DFT results

1. Ni$_{0.375}$Mg$_{0.625}$TiO$_{3}$ (R$\bar{3}$), random solid solution: r²SCAN+U average magnitude of the local Ni spin moment (atomic spheres) 1.69 μ_B
2. Se$_{0.875}$Fe$_{0.125}$O$_{2}$ (P4$_{2}$/mbc), random solid solution: r²SCAN+rVV10 (remark: The cell didn't keep the structure that is given, since its atoms moved up to 1.5 Å from their sites and it was strained by 6%, so its values are those of a distorted form) average magnitude of the local Fe spin moment (atomic spheres) 2.99 μ_B
3. Sc$_{0.75}$Mn$_{0.25}$Se (Fm$\bar{3}$m), random solid solution: r2SCAN average magnitude of the local Mn spin moment (atomic spheres) 4.27 μ_B
4. ZnV$_{1.5}$Rh$_{0.5}$O$_{4}$ (I4$_{1}$/a), random solid solution: r²SCAN+U average magnitude of the local V spin moment (atomic spheres) 1.51 μ_B
5. Cr$_{0.25}$Zr$_{0.75}$B$_{2}$ (P6/mmm), random solid solution: r2SCAN average magnitude of the local Cr spin moment (atomic spheres) 2.42 μ_B
6. Mn0.25Zr0.75Pt3 (Pm-3m), random alloy: r2SCAN average magnitude of the local Mn spin moment (atomic spheres) 4.29 μ_B, average magnitude of the local Pt spin moment (atomic spheres) 0.05 μ_B
7. Ta$_{2.625}$Ru$_{0.375}$N$_{5}$ (Cmcm), random solid solution: r2SCAN average magnitude of the local Ru spin moment (atomic spheres) 0.63 μ_B
8. CoGa$_{0.5}$Zr$_{0.5}$ (Pm$\bar{3}$m), random solid solution: r2SCAN average magnitude of the local Co spin moment (atomic spheres) 1.00 μ_B, average magnitude of the local Zr spin moment (atomic spheres) 0.20 μ_B
9. CaFe$_{0.5}$Mg$_{0.5}$Si$_{2}$O$_{6}$ (C2/c), random solid solution: r²SCAN+U average magnitude of the local Fe spin moment (atomic spheres) 3.45 μ_B
10. Co2Fe0.5V0.5Al (Fm-3m), random alloy: r2SCAN average magnitude of the local Co spin moment (atomic spheres) 1.21 μ_B, average magnitude of the local Fe spin moment (atomic spheres) 3.04 μ_B, average magnitude of the local V spin moment (atomic spheres) 0.13 μ_B, average magnitude of the local Al spin moment (atomic spheres) 0.05 μ_B
11. Ni0.5Fe0.5WO4 (P2/c), random alloy: r²SCAN+U average magnitude of the local Fe spin moment (atomic spheres) 3.42 μ_B, average magnitude of the local Ni spin moment (atomic spheres) 1.71 μ_B
12. Co$_{2}$Mn$_{0.75}$Ti$_{0.25}$Sn (Fm$\bar{3}$m), random solid solution: r2SCAN average magnitude of the local Co spin moment (atomic spheres) 1.07 μ_B, average magnitude of the local Mn spin moment (atomic spheres) 3.46 μ_B, average magnitude of the local Ti spin moment (atomic spheres) 0.44 μ_B
13. LaTi0.75Sc0.25O3 (Pnma), random alloy: r²SCAN+U average magnitude of the local Ti spin moment (atomic spheres) 0.65 μ_B
14. Sr1.833Ba0.167Ti6O13 (C2/m), random alloy: r²SCAN+U average magnitude of the local Ti spin moment (atomic spheres) 0.16 μ_B
15. Cr$_{0.5}$Zn$_{0.5}$Pt$_{3}$ (Pm$\bar{3}$m), random solid solution: r2SCAN average magnitude of the local Cr spin moment (atomic spheres) 3.06 μ_B
16. SrV$_{0.25}$Nb$_{0.75}$O$_{3}$ (Pm$\bar{3}$m), random solid solution: r²SCAN+U average magnitude of the local V spin moment (atomic spheres) 1.80 μ_B
17. CoRhSi (Pnma), random solid solution: r2SCAN average magnitude of the local Co spin moment (atomic spheres) 1.23 μ_B, average magnitude of the local Rh spin moment (atomic spheres) 0.10 μ_B
18. ZnVFeO$_{4}$ (Fd$\bar{3}$m), random solid solution: r²SCAN+U average magnitude of the local Fe spin moment (atomic spheres) 3.99 μ_B, average magnitude of the local V spin moment (atomic spheres) 1.51 μ_B, average magnitude of the local O spin moment (atomic spheres) 0.10 μ_B
19. Zr$_{0.75}$Mn$_{0.25}$O$_{2}$ (P2$_{1}$/c), random solid solution: r2SCAN average magnitude of the local Mn spin moment (atomic spheres) 2.45 μ_B
20. CaV$_{0.625}$Sn$_{0.375}$O$_{3}$ (Pnma), random solid solution: r²SCAN+U average magnitude of the local V spin moment (atomic spheres) 0.78 μ_B
21. Co$_{2}$Fe$_{0.5}$Zr$_{0.5}$Al (Fm$\bar{3}$m), random solid solution: r2SCAN average magnitude of the local Co spin moment (atomic spheres) 1.06 μ_B, average magnitude of the local Fe spin moment (atomic spheres) 2.97 μ_B, average magnitude of the local Zr spin moment (atomic spheres) 0.21 μ_B, average magnitude of the local Al spin moment (atomic spheres) 0.06 μ_B
22. Gd$_{2}$Si$_{0.75}$Ge$_{0.25}$O$_{5}$ (P2$_{1}$/c), random solid solution: r2SCAN average magnitude of the local Gd spin moment (atomic spheres) 6.86 μ_B
23. Pd0.746Au0.254 (Fm-3m), random alloy: r2SCAN average magnitude of the local Pd spin moment (atomic spheres) 0.29 μ_B
24. Ta$_{0.733}$V$_{0.267}$Ru (P4/mmm), random solid solution: r2SCAN average magnitude of the local V spin moment (atomic spheres) 0.33 μ_B